DFT results

* Al2NP (0 1 0) surface [Cm], 8.7 Å thick layer: LDA electron affinity 4.25 eV
* barium hexafluorostannate (BaSnF6) [Fm-3m], (0 0 1) slab, 9.1 Å thick layer: PBEsol electron affinity 3.54 eV
* BiF2Cl, film with its surfaces parallel to the (001) planes, ca. 14 Å thick, in the ordered crystal's own setting, outermost F sites occupied by H: PBEsol electron affinity 4.00 eV
* ordered Ga0.5Al1.5NP (0 1 0) surface [Cm], 5.2 Å thick layer: MS-PBEl electron affinity 3.51 eV
* InAl3BAs5 (11-20) surface [R3m], 5.9 Å thick layer: r2SCAN+D3(BJ)-ATM electron affinity 4.55 eV
* Ba2AuP (11-20) surface [R-3m], 18.5 Å thick layer: PBEsol electron affinity 2.86 eV
* HgPH3 [P21/m], sheet, 2 layers: LDA electron affinity 3.11 eV
* ordered BeSe0.5Te0.5 (1 1 0) surface [I-42d], 9.5 Å thick layer: PBEsol+D3 electron affinity 3.86 eV
* copper germanium sulphide (Cu2GeS3) [Imm2], (1 0 0) slab, 3.7 Å thick layer: r²SCAN electron affinity 3.99 eV
* ordered Sn0.4Ge0.6S0.4Se0.6 (0 1 0) surface [Cm], 7.9 Å thick layer: TM electron affinity 3.91 eV
* CuInO3 [R3m], (11-20) surface, 5.1 Å film: HSE06 electron affinity 5.27 eV
* InTe, neutral Te vacancy in a sheet, 36-atom cell: HSE06 (remark: doubtful) electron affinity 4.53 eV
* Ge2PtS2Te2, neutral platinum monovacancy (VPt) in a sheet, 35-atom simulation cell: HSE06 electron affinity 5.20 eV
* SrSnS2 (1 0 0) surface [Pmn21], 10.4 Å thick layer: HSE06 electron affinity 3.05 eV
* SrB2C2 (1 0 1) surface [I4/mcm], 8.9 Å thick layer: PBEsol electron affinity 3.31 eV
* BeZnSe2 (0 1 0) surface [Pmc21], 19.8 Å thick layer: r2SCAN+D3(BJ) electron affinity 2.87 eV
* ordered W0.5Mo0.5Se0.5Te1.5, two-dimensional crystal: revTPSS (remark: doubtful) electron affinity 4.03 eV
* MnC2O6 [R-3], two-dimensional crystal, layer count 4: r2SCAN+rVV10 electron affinity 5.73 eV
* Cd4HgS3Te2 [Cm], (010) surface, 8.6 Å film: PBEsol electron affinity 4.18 eV
* ordered Ge0.2Si0.8 (0 0 1) surface [I41/amd], hydrogen-terminated film, 6.8 Å thick: LAK electron affinity 3.32 eV
* caesium sulphide (Cs2S) [Pnma], (0 0 1) slab, 15.4 Å thick layer: r²SCAN electron affinity 0.64 eV
* thallium chloroplatinate (Tl2PtCl6) [Fm-3m], (1 1 1) slab, 22.4 Å thick layer: HSE06 electron affinity 4.59 eV
* RbBaHgBi (1 1 0) surface [F-43m], 11.9 Å thick layer: HSE06 electron affinity 1.88 eV
* SnSi6C (0 1 0) surface [Cm], 3.6 Å thick layer: HSEsol electron affinity 4.16 eV